When the (001) surface of Ni3Si4 in C2/m (9.0 Å film) is calculated with r2SCAN meta-GGA, the calculated bandgap is 0.00 eV. When the (110) surface of TiNiCuAl in F-43m (4.2 Å film) is calculated with PBEsol+DMFT, the calculated bandgap is 0.00 eV. When a slab model of the (110) surface of HgTl (about 11 Å thick) is calculated with PBEsol+D3(BJ), the calculated bandgap is 0.00 eV. When a slab model of the (110) surface of NbPt4Pd2 (about 11 Å thick (on the ordered crystal's own axes), with Au for the outermost Pd) is calculated with r2SCAN meta-GGA, the calculated bandgap is 0.00 eV. When Ga2Mg3Bi3 in Fmmm is calculated with LAK, the calculated bandgap is 0.00 eV. We ran DFT-LDA on a 2D form of BiAsSe3 in R3m (3 layers) and found that its calculated bandgap is 0.34 eV. We ran HSE06 hybrid DFT on Ba4Ga6Al8SiGe in I-42m and found that its calculated bandgap is 0.00 eV. We ran TASK on Ir2Sb2TeS in P2_1 and found that its calculated bandgap is 1.20 eV.